Calculated properties

r²SCAN gives MnInO3 (P63cm) a density of 6.29 g/cm^3, an energy above the lowest-energy combination of other phases of -9 meV per atom and a cohesive energy (E_coh) of 4.80 eV/atom.
r²SCAN gives orthorhombic As7 Hf3 Ni1 (Pnma, no. 62) a volume of 17.9 Å³ per atom.
r²SCAN gives hexagonal C3 Si1 Ta4 (P63/mmc, no. 194) a B0 of 280 GPa.
r²SCAN gives tetragonal Au4 Pd5 Sn1 (201) (P4/m, no. 83) a surface energy per unit area of 1.35 J m⁻².
r²SCAN gives orthorhombic Mg16 S1 Te31 Zn16 (010) (Cmm2, no. 35) a surface energy per unit area of 0.34 J m⁻².
r²SCAN gives hexagonal Ru5 Si1 (10-10) (P-62m, no. 189) an electron work function of 4.63 eV.
r²SCAN predicts that SrAl2Ge2 (P-3m1) has a volume of 23.1 Å³ per atom.
r2SCAN+rVV10 gives monoclinic aluminum orthoborate (AlBO3) (C2/c, no. 15) a magnetic moment per atom of 0.00 Bohr magnetons per atom.